First-principles data

a Si adatom on bare AlN(10-10) was studied in transition-state theory on HSE06//r2SCAN+rVV10 with r2SCAN+rVV10's prefactor (remark: the same calculation in r2SCAN+rVV10 missed its lab check on barriers), where its rate per path of hopping in the second easiest direction (25 °C) equals 5.6e-23 s⁻¹, its rate per path of hopping in the second easiest direction (100 °C) equals 7.2e-16 s⁻¹, its rate per path of hopping in the second easiest direction (250 °C) equals 9.2e-08 s⁻¹ and its rate per path of hopping in the second easiest direction (400 °C) equals 0.0029 s⁻¹.
a single W adatom on W(211) was studied in transition-state theory on PBEsol (remark: the same calculation in r2SCAN+rVV10 missed its lab check on barriers), where its rate per path of hopping in the second easiest direction (25 °C) equals 4.5e-43 s⁻¹, its rate per path of hopping in the second easiest direction (100 °C) equals 4.4e-32 s⁻¹, its rate per path of hopping in the second easiest direction (250 °C) equals 1.5e-19 s⁻¹ and its rate per path of hopping in the second easiest direction (400 °C) equals 1.3e-12 s⁻¹.
Within transition-state theory on HSE06//r2SCAN+rVV10 with r2SCAN+rVV10's prefactor, a C adatom on bare GaN(10-10) (remark: the same calculation in r2SCAN+rVV10 missed its lab check on barriers; the adatom is metastable, as it's lower once it enters or rearranges the surface) is found to have a rate per path of hopping in the second easiest direction (25 °C) of 2.2e-39 s⁻¹, a rate per path of hopping in the second easiest direction (100 °C) of 4.7e-29 s⁻¹, a rate per path of hopping in the second easiest direction (250 °C) of 3e-17 s⁻¹ and a rate per path of hopping in the second easiest direction (400 °C) of 1.1e-10 s⁻¹.
Within transition-state theory on RPBE with r2SCAN+rVV10's prefactor, an Ir monomer on Cu(110) (remark: the same calculation in r2SCAN+rVV10 missed its lab check on barriers; the adatom is metastable, as it's lower once it enters or rearranges the surface) is found to have a rate per path of hopping in the second easiest direction (25 °C) of 2.2e-25 s⁻¹, a rate per path of hopping in the second easiest direction (100 °C) of 6.7e-18 s⁻¹, a rate per path of hopping in the second easiest direction (250 °C) of 2.3e-09 s⁻¹ and a rate per path of hopping in the second easiest direction (400 °C) of 0.00012 s⁻¹.
a single Mo adatom on Ir(110) was studied in transition-state theory on PBEsol (remark: the same calculation in r2SCAN+rVV10 missed its lab check on barriers), where its rate per path of hopping in the second easiest direction (25 °C) equals 8.6e-21 s⁻¹, its rate per path of hopping in the second easiest direction (100 °C) equals 2.6e-14 s⁻¹, its rate per path of hopping in the second easiest direction (250 °C) equals 6.6e-07 s⁻¹ and its rate per path of hopping in the second easiest direction (400 °C) equals 0.0082 s⁻¹.
an adsorbed Cl monomer on clean TaN(100) (cubic, distorted) was studied in transition-state theory on r2SCAN+rVV10 with rev-vdW-DF2's prefactor (remark: this method missed its lab check on barriers; the program warned about an electronic state; the slab's magnetism may be an artefact; a soft, vacancy-free slab, unlike the real crystal), where its rate per path of hopping in the second easiest direction (25 °C) equals 2100 s⁻¹, its rate per path of hopping in the second easiest direction (100 °C) equals 140000 s⁻¹, its rate per path of hopping in the second easiest direction (250 °C) equals 1.6e+07 s⁻¹ and its rate per path of hopping in the second easiest direction (400 °C) equals 2.3e+08 s⁻¹.
an Al adatom on bare NiAl(110) was studied in transition-state theory on RPBE with r2SCAN+rVV10's prefactor (remark: the same calculation in r2SCAN+rVV10 missed its lab check on barriers), where its rate per path of hopping in the second easiest direction (25 °C) equals 8200 s⁻¹, its rate per path of hopping in the second easiest direction (100 °C) equals 460000 s⁻¹, its rate per path of hopping in the second easiest direction (250 °C) equals 4.5e+07 s⁻¹ and its rate per path of hopping in the second easiest direction (400 °C) equals 5.7e+08 s⁻¹.
Within transition-state theory on HSE06//r2SCAN+rVV10 with r2SCAN+rVV10's prefactor, isolated Ni_ad on H:Si(100)-(2×1) (one Si–H bond per dimer atom) (remark: the same calculation in r2SCAN+rVV10 missed its lab check on barriers; the adatom is metastable, as it's lower once it enters or rearranges the surface; it lies within the top layers, so is no ordinary adatom) is found to have a rate per path of hopping in the second easiest direction (25 °C) of 7e-13 s⁻¹, a rate per path of hopping in the second easiest direction (100 °C) of 7.3e-08 s⁻¹, a rate per path of hopping in the second easiest direction (250 °C) of 0.038 s⁻¹ and a rate per path of hopping in the second easiest direction (400 °C) of 57 s⁻¹.
a Co monomer on Mo(100) was studied in transition-state theory on RPBE with PBEsol's prefactor (remark: the same calculation in r2SCAN+rVV10 missed its lab check on barriers; the program warned about an electronic state; functionals disagree on its spin), where its rate per path of hopping in the second easiest direction (25 °C) equals 3.1e-05 s⁻¹, its rate per path of hopping in the second easiest direction (100 °C) equals 0.085 s⁻¹, its rate per path of hopping in the second easiest direction (250 °C) equals 720 s⁻¹ and its rate per path of hopping in the second easiest direction (400 °C) equals 110000 s⁻¹.
a single Cu adatom on Ge(100)-(2×1), with one H on each dimer atom was studied in transition-state theory on rev-vdW-DF2 with r2SCAN+rVV10's prefactor (remark: the same calculation in r2SCAN+rVV10 missed its lab check on barriers; the adatom is metastable, as it's lower once it enters or rearranges the surface), where its rate per path of hopping in the second easiest direction (25 °C) equals 3.7e+06 s⁻¹, its rate per path of hopping in the second easiest direction (100 °C) equals 5.1e+07 s⁻¹, its rate per path of hopping in the second easiest direction (250 °C) equals 1e+09 s⁻¹ and its rate per path of hopping in the second easiest direction (400 °C) equals 5.4e+09 s⁻¹.
a single Cu adatom on bare β-Mo2N(001) was studied in transition-state theory on RPBE with rev-vdW-DF2's prefactor (remark: the same calculation in r2SCAN+rVV10 missed its lab check on barriers), where its rate per path of hopping in the second easiest direction (25 °C) equals 0.0017 s⁻¹, its rate per path of hopping in the second easiest direction (100 °C) equals 2.2 s⁻¹, its rate per path of hopping in the second easiest direction (250 °C) equals 8100 s⁻¹ and its rate per path of hopping in the second easiest direction (400 °C) equals 770000 s⁻¹.
a Cu monomer on Ru(10-10) was studied in transition-state theory on PBEsol (remark: the same calculation in r2SCAN+rVV10 missed its lab check on barriers), where its rate per path of hopping in the second easiest direction (25 °C) equals 0.015 s⁻¹, its rate per path of hopping in the second easiest direction (100 °C) equals 11 s⁻¹, its rate per path of hopping in the second easiest direction (250 °C) equals 21000 s⁻¹ and its rate per path of hopping in the second easiest direction (400 °C) equals 1.4e+06 s⁻¹.